formula  symmetry  system  method  pair separation r(Cu–Cu) for the most stable structure identified [angstrom]
molybdenum (Mo)  Im-3m, no. 229  pair of substitutional copper atoms on the Mo sublattice, supercell size: 108 sites  DFT (r2SCAN)  2.66